crystal & symmetry & system & functional & remark & result \\
\hline
FeTaTi₂ & P4/mmm & (110) surface plane, 12.6 Å film & r2SCAN+rVV10 & - & density of states N(E) averaged over approximately E_F ± 0.2 eV 0.736 states/eV per atom \\
Zn₂Sr & P6/mmm & (101̄1) surface plane, 14.2 Å film & HSE06 & - & density of states N(E) averaged over approximately E_F ± 0.2 eV 0.707 states/eV per atom \\
HfTaNb2C4 & R3m & (11-20) surface, 4.8 Å film & PBEsol & - & density of states N(E) averaged over approximately E_F ± 0.2 eV 0.611 states/eV per atom \\
SrMgGa4 & P6/mmm & (11-20) surface, 9.1 Å film & r²SCAN & doubtful & density of states N(E) averaged over approximately E_F ± 0.2 eV 0.410 states/eV per atom \\
Pd₂YSi & Pnma & (100) surface plane, 3.6 Å film & PBEsol & - & density of states N(E) averaged over approximately E_F ± 0.2 eV 0.719 states/eV per atom \\
Ta2VFe & Fm-3m & (110) surface, 4.3 Å film & PBEsol & - & density of states N(E) averaged over approximately E_F ± 0.2 eV 1.194 states/eV per atom \\
In₂Cu₃Pd₄ & C2/m & (010) surface plane, 6.0 Å film & PBEsol & doubtful & density of states N(E) averaged over approximately E_F ± 0.2 eV 0.497 states/eV per atom \\
Y3CTe & Cmcm & - & r²SCAN & - & density of states N(E) averaged over approximately E_F ± 0.2 eV 0.669 states/eV per atom \\
PtRh₂Ru & I4/mmm & (100) surface plane, 7.6 Å film & r2SCAN+SOC & - & density of states N(E) averaged over approximately E_F ± 0.2 eV 1.604 states/eV per atom \\
V₂Ti & - & (110)-oriented slab, about 9 Å thick & PBEsol & - & density of states N(E) averaged over approximately E_F ± 0.2 eV 1.584 states/eV per atom \\
PdIrRu & P3m1 & (112̄0) surface plane, 8.1 Å film & HSE06 & - & density of states N(E) averaged over approximately E_F ± 0.2 eV 0.749 states/eV per atom \\
ZnRuSrP & P4/nmm & (101) surface plane, 11.1 Å film & r²SCAN & - & density of states N(E) averaged over approximately E_F ± 0.2 eV 0.431 states/eV per atom \\
PdAsO4 & I41md & (110) surface, 6.9 Å film & LDA & - & density of states N(E) averaged over approximately E_F ± 0.2 eV 0.374 states/eV per atom \\
In₅Sr & P6/mmm & (101̄0) surface plane, 13.4 Å film & r²SCAN & - & density of states N(E) averaged over approximately E_F ± 0.2 eV 0.611 states/eV per atom \\
Mg3LaY2Ir3 & Amm2 & (010) surface, 6.3 Å film & HSE06 & - & density of states N(E) averaged over approximately E_F ± 0.2 eV 0.418 states/eV per atom \\
Mn₃Ba₂As₂O₂ & I4/mmm & - & r2SCAN+SOC & not the ground state & density of states N(E) averaged over approximately E_F ± 0.2 eV 0.495 states/eV per atom; max. atomic spin moment m_s 3.607 μ_B; maximum absolute m_orb over all atomic sites 0.018 μ_B \\
Cu₃Pt₃Ti₂ & R32 & (101̄0) surface plane, 10.1 Å film & PBEsol & - & density of states N(E) averaged over approximately E_F ± 0.2 eV 0.627 states/eV per atom \\
AlPtCa & - & (100)-oriented slab, about 7 Å thick & HISS+SOC & - & density of states N(E) averaged over approximately E_F ± 0.2 eV 0.524 states/eV per atom \\
Nb₄Ti & C2/m & (100) surface plane, 6.7 Å film & r²SCAN & - & density of states N(E) averaged over approximately E_F ± 0.2 eV 1.174 states/eV per atom \\
CoSeS & P3m1 & isolated sheet, 2 layers & r²SCAN & - & density of states N(E) averaged over approximately E_F ± 0.2 eV 0.603 states/eV per atom \\
Al₄CuCo₃ & P2/m & (110) surface plane, 4.6 Å film & r2SCAN+rVV10 & - & density of states N(E) averaged over approximately E_F ± 0.2 eV 0.447 states/eV per atom; spin polarisation in the vicinity of the Fermi level -19.88 %; max. atomic spin moment m_s 0.973 μ_B \\
Pt₂TiTa₂Se₁₀ & Cm & isolated sheet, 2 layers & rVV10 & - & density of states N(E) averaged over approximately E_F ± 0.2 eV 0.337 states/eV per atom \\
Zn₂Fe & Cmcm & (001) surface plane, 4.2 Å film & HSE06 & doubtful & density of states N(E) averaged over approximately E_F ± 0.2 eV 0.315 states/eV per atom \\
CaSr₅ & P4/mmm & (101) surface plane, 13.2 Å film & r²SCAN & - & density of states N(E) averaged over approximately E_F ± 0.2 eV 1.479 states/eV per atom \\
PtB & P3̄m1 & (101̄0) surface plane, 15.9 Å film & MS-B86bl & - & density of states N(E) averaged over approximately E_F ± 0.2 eV 0.186 states/eV per atom \\
Pd₇Pt₃ & C2/m & (100) surface plane, 6.9 Å film & r2SCAN+SOC & doubtful & density of states N(E) averaged over approximately E_F ± 0.2 eV 1.622 states/eV per atom \\
CuAuBa₂As₂ & P6̄m2 & - & r²SCAN & - & density of states N(E) averaged over approximately E_F ± 0.2 eV 0.080 states/eV per atom \\
AgAuCaSr & - & (110)-oriented slab, about 8 Å thick, with Hg for the outermost Ag & HISS & - & density of states N(E) averaged over approximately E_F ± 0.2 eV 0.692 states/eV per atom \\
Ga₂InN₂As & Imm2 & (100) surface plane, 5.2 Å film & PBEsol & - & density of states N(E) averaged over approximately E_F ± 0.2 eV 0.110 states/eV per atom \\
AlPtLi₂ & F4̄3m & - & r²SCAN & - & density of states N(E) averaged over approximately E_F ± 0.2 eV 0.324 states/eV per atom; mean magnitude of the group velocity on the Fermi surface 9.090 10⁵ m/s \\
In₂Ti₆N & - & (111)-oriented slab, about 10 Å thick (on the ordered crystal's own axes), with Sc for the outermost In & r²SCAN & - & density of states N(E) averaged over approximately E_F ± 0.2 eV 0.962 states/eV per atom; spin polarisation in the vicinity of the Fermi level 15.81 %; max. atomic spin moment m_s 0.726 μ_B \\
Hf2FeCu & P4/mmm & (110) surface, 8.8 Å film & r²SCAN & - & density of states N(E) averaged over approximately E_F ± 0.2 eV 0.740 states/eV per atom; spin polarisation in the vicinity of the Fermi level -17.56 %; max. atomic spin moment m_s 1.702 μ_B \\